{"compound": "zinc-blende SiGe", "system": "H in an interstitial position complexed with Ga replacing Si (H(i)–Ga(Si)), an ordered alloy, charge -1, spin 1/2, about Cs symmetry, nucleus: Ge with 4 Si at 2.39 to 2.40 Å, 5.8 Å from the atom with the most spin, mean of 2 alike", "method": "HSE06", "remark": "this charge is never the stable one; probably depends on the cell's size; the isotropic part lacks core polarization", "principal HFCC A(⁷³Ge), smallest in magnitude [MHz]": -17.3, "intermediate-magnitude principal value of the ⁷³Ge hyperfine tensor [MHz]": -17.5, "principal ⁷³Ge HFCC of greatest magnitude [MHz]": -18.2}